formula, space group, system, theory, density of states within about 0.4 eV of the Fermi energy [states/eV per atom]
tetragonal Ca2Pt3InGa4, P-4m2, "neutral vacant Pt site (8-fold site), cell size N_atoms = 30", HSE06, 0.379
hexagonal Hf3Rh3Ni2B, P-62m, "neutral vacant Ni site, cell size N_atoms = 27", HSE06, 0.284
monoclinic Ca5In2, C2/c, "neutral In self-interstitial, cell size N_atoms = 28", HISS, 0.302
monoclinic WP2, C2/m, -, r2SCAN+SOC, 0.297